Computed values

Ba5SrIn4O12 in Cmmm / DFT-HSE06 / calculated Eg: 2.19 eV
Li2Ca5(CO3)6·2H2O in P21/c / HSE06+D3 / E_form: -2.12 eV per atom